- polar orthorhombic (Pca21) HfO2 with Ti on 12.5% of the cation sites, clamped to the polar phase's (001) plane at +2% biaxial strain, in its own lowest orientation, one quasi-random Hf28Ti4O64 cell: HSE06 on r2SCAN+rVV10 geometries (remark: not checked against measurements) calculated band gap (counting any defect levels) 4.65 eV
- CuInP2S6-type CuYP2Se6 monolayer, upward-pointing dipole, relaxed from a polar starting structure: HSE06 on r2SCAN+rVV10 geometries (remark: not checked against measurements; another form is lower than the polar one) calculated band gap 2.44 eV
- layered hexagonal (held flat) Al0.67Sc0.33N with P on 2.08% of the anion sites, stress-free, one quasi-random Al32Sc16PN47 cell: r2SCAN+rVV10 (remark: the same calculation in HSE06 missed its lab check) calculated band gap (counting any defect levels) 1.57 eV
- bilayer with ZrSe2 below and SnSSe above, AbC AcB stacking, SnSSe layered Se-Sn-S from the bottom, anion positions in capital letters, lowest plane first, strained to remove the lattice mismatch: rev-vdW-DF2 (remark: not checked against measurements) calculated band gap 0.34 eV
- Si/C co-substituted wurtzite Al0.75Sc0.25N (2.08% of cation sites Si, 2.08% of anion sites C), stress-free, Al35Sc12SiCN47 SQS supercell, one configuration: HSE06 on r2SCAN+rVV10 geometries (remark: this method missed its lab check) calculated band gap (counting any defect levels) 4.16 eV
- barium- and tantalum-codoped Hf0.5Zr0.5O2, space group Pbcn (No. 60), cation-site fractions 3.12% Ba and 6.25% Ta, stress-free, Zr15Hf14Ta2BaO64 SQS supercell, one configuration: DFT (PBEsol) (remark: not checked against measurements) calculated band gap (counting any defect levels) 3.97 eV
- wurtzite-type AlN with magnesium substituted on 16.7% and titanium on 16.7% of the cation sites, ε = -1% (biaxial), (0001) film, Al32Mg8Ti8N48 SQS supercell, collective wurtzite-to-wurtzite inversion via the layered-hexagonal geometry: HSE06 on r2SCAN+rVV10 geometries calculated band gap (at the transition state) 1.47 eV
- wurtzite-type AlN with gallium substituted on 8.33% and gadolinium on 8.33% of the cation sites, stress-free, single Al40Ga4Gd4N48 special quasirandom structure, lowest-barrier path found without constraints for polarization reversal in 48 formula units: HSE06 on r2SCAN+rVV10 geometries (remark: 4f levels left out) calculated band gap (at the transition state) 4.29 eV
- vacancy-compensated Ga-doped Pca2₁ Hf0.25Zr0.75O2, Ga on 12.5% of cation sites and vacancies on 3.12% of O sites, stress-free, Zr21Hf7Ga4O62 SQS supercell, one configuration: HSE06 on r2SCAN+rVV10 geometries (remark: not checked against measurements; the polar phase is strongly distorted) calculated band gap (counting any defect levels) 5.43 eV
- cation-deficient wurtzite AlN with 2.08% of cation sites vacant to compensate Zr on 6.25% of cation sites, (0001)-oriented film at -2% biaxial strain, single Al44Zr3N48 special quasirandom structure, lowest unconstrained polarization-switching path found for 48 formula units: HSE06 on r2SCAN+rVV10 geometries calculated band gap (at the transition state) 3.84 eV
- bilayer of BiTeCl (Te-Bi-Cl from the bottom) in AbC BcA stacking, site letters run upward through the stack, cations lowercase and anions uppercase: r2SCAN+rVV10 (remark: not checked against measurements) calculated band gap 1.27 eV
- antipolar Pbca polymorph of ZrO2 containing 3.12% lanthanum in its cation sublattice and 1.56% chlorine in its anion sublattice, stress-free, Zr31LaO63Cl SQS supercell, one configuration: r2SCAN+rVV10 (remark: not checked against measurements) calculated band gap (counting any defect levels) 4.18 eV